At the DFT-r2SCAN level, a vacant N site near the interface of SiO₂ on Si₃N₄ (1.8 Å deep in the a-Si₃N₄ layer measured from interface 1, bonded to 3 Si) (remark: one site in one model; a metastable level in HSE06; the defect moves or rebonds away from this site; the same calculation in HSE06 missed its lab check) shows a transition level above valence band of amorphous Si3N4 (+1/0) of 1.76 eV and a transition level above valence band of amorphous Si3N4 (0/-1) of 1.73 eV.